compound	case	theory	Ge-F distance (bond that the reaction forms) [Å]	Ge-F Mayer bond order (bond that the reaction forms)
entrance-channel complex of the gas-phase GaF3 + GeH4 → GaHF2 + GeH3F exchange reaction	singlet spin state	ωB97X-D3(BJ)	3.09	0.03